| compound | space group | observed | functional | remark | static dielectric constant κ |
|---|---|---|---|---|---|
| MgZnGaPN₄ | Pc | - | r2SCAN+D3(BJ)-ATM | - | 9.1 |
| HfZr3O8 | P422 | - | GGA-PBEsol | - | 37.6 |
| CaTlSbCl₆ | P312 | - | GGA-PBEsol | - | 12.2 |
| LiScAuAl | F4̄3m | - | GGA-PBEsol | - | 24.6 |
| NaLi2Rh3S6 | R-3 | - | GGA-PBEsol | doubtful | 18.0 |
| Cu₃Sc₂InO₆ | C2/m | - | GGA-PBEsol | - | 12.3 |
| Zr₂HfSiO₈ | I4̄ | - | N12 | - | 22.1 |
| Ti₄N₄SO | Cm | - | r²SCAN | - | 12.6 |
| BaAlGa₃O₇ | P6₃ | - | GGA-PBEsol | - | 11.3 |
| ScSi₂TaO₈ | I4̄m2 | - | GGA-PBEsol | - | 13.5 |
| Rb₂KCu₃AsP | R3m | - | GGA-PBEsol | - | 13.3 |
| Li₂ScSbS₄ | P2/m | - | GGA-PBEsol | - | 37.7 |
| KIn₂ClBr₂ | I4/mmm | - | GGA-PBEsol | - | 22.5 |
| β-AgI | P6₃mc | static permittivity 7 (β, wurtzite) | GGA-PBEsol | doubtful | 7.0 |
| half-Heusler TaCoSn | - | - | GGA-PBEsol | - | 31.0 |
| NaAg₃ZrSe₃S | R3m | - | GAM | - | 8.0 |
| Cd₄ZnS₅ | I4̄ | - | GGA-PBEsol | doubtful | 9.8 |
| Mg4SiGeO8 | F-43m | - | GGA-PBEsol | - | 8.2 |
| Al6AsP5 | Cm | - | GGA-PBEsol | - | 10.7 |
| Li2TiF6 | P-31m | - | GGA-PBEsol | - | 10.7 |
| Y₂CuAgSe₄ | Pm | - | GGA-PBEsol | doubtful | 17.0 |
| Y2TaNbN4O2 | C2 | - | GGA-PBEsol | - | 143.9 |
| SrAg₂S₂ | P3̄m1 | - | GGA-PBEsol | doubtful | 15.1 |
| RbKBa₄Bi₂O₁₀ | C2/m | - | r2SCAN+D4 | - | 22.2 |
| NaAg3ZrS4 | P-43m | - | GGA-PBEsol | - | 7.2 |
| Mg₄As₃P₅ | P1 | - | GGA-PBEsol | - | 10.2 |
| BiAl₃O₆ | C2 | - | GGA-PBEsol | - | 8.5 |
| Ra₂ScSbO₆ | Fm3̄m | - | GGA-PBEsol | - | 22.0 |
| NaBeP | P6̄m2 | - | GGA-PBEsol | - | 11.2 |
| H₂MgHgO₂F₂ | Pm | - | GGA-PBEsol | - | 9.3 |
| Ag2AlGaTe4 | I-4 | - | GGA-PBEsol | doubtful | 12.8 |
| RbNa2ReO4 | I-4 | - | GGA-PBEsol | - | 8.3 |